Simulation summary

Np₂ScNa₃Se₆ [#12] | r2SCAN+rVV10 | me* 0.43 m0
MgSrBaSi₂O₇ [#4] | r²SCAN | r2SCAN band gap before spin-orbit correction 5.24 eV
RuFeTaSc [#99] | r²SCAN | magnitude of the Ta spin magnetic moment with spin-orbit coupling 0.17 μB | magnitude of the Fe spin magnetic moment with spin-orbit coupling 1.13 μB
Sn₄Mn₆ZrGe₂ [#191], 119Sn Mössbauer spectrum | r²SCAN | site-averaged isomer shift δIS (CaSnO₃ or SnO₂ reference) 1.91 mm/s
Ag₃GeI₂F₆ [#12] | r²SCAN | average Bader volume of Ag 20.3 Å³ | average Bader volume of Ge 5.5 Å³ | average Bader volume of I 34.7 Å³ | average Bader volume of F 14.7 Å³
Y3SbS2 [P-3m1] | r²SCAN | density of states at the Fermi level with spin-orbit coupling 0.34 per eV per atom
Cr4Zr3NbF24 [Pm] | r2SCAN+U | density 3.13 g/cm3
RuThAsN [#129] | r²SCAN | n(As 4s) per atom summed over filled states 1.6 | normalized first moment of the occupied As 4s projected density of states about EF -11.59 eV | n(As 4p) per atom summed over filled states 3.4 | normalized first moment of the occupied As 4p projected density of states about EF -3.91 eV | n(N 2p) per atom summed over filled states 3.8 | normalized first moment of the occupied N 2p projected density of states about EF -2.63 eV
NpPt₃Cs₂S₆ [#69] | r2SCAN+rVV10 | electron density-of-states effective mass 11 m0 | effective density of states at the conduction band edge at 300 K 8.6e+20 per cm³ | spacing of the two lowest conduction bands in the spin channel of the CBM 0.09 eV | effective mass of holes 4.1 m0 | DOS effective mass m*_DOS (holes) 7.4 m0 | valence-band effective DOS at 300 K 5.1e+20 per cm³
Ga₂Au₆Ag [#38] | r²SCAN | real part of the dielectric function at 633 nm -18 | dielectric loss factor ε″ at 633 nm wavelength 17
Zn2Mn2Nb2O9 [P-3c1] | r2SCAN+U | ab-plane effective electron mass 0.57 m0 | electron m* (∥ c) 1.1 m0
ZnFr₄As₂ [#166] | HSE | computed minimum direct energy gap 1.24 eV | computed band gap in the presence of spin-orbit coupling 0.87 eV | computed lowest direct bandgap including spin-orbit interaction 1.12 eV